First-principles data

wz-AlN:Zn,Hf with 16.7% Zn and 16.7% Hf as percentages of all cation sites, fully relaxed Al$_{32}$Zn$_{8}$Hf$_{8}$N$_{48}$ supercell, one special quasi-random structure / PBEsol (remark: the same calculation in r2SCAN+rVV10 missed its lab check) / optical permittivity perpendicular to c: 5.54 / optical permittivity along c: 5.82
wurtzite GaN doped with Ge (6.25% of cation sites), charge-compensated by cation vacancies (2.08% of cation sites), fully relaxed Ga$_{44}$Ge$_{3}$N$_{48}$ supercell, one special quasi-random structure / PBEsol (remark: the same calculation in r2SCAN+rVV10 missed its lab check) / optical permittivity perpendicular to c: 5.91 / optical permittivity along c: 6.06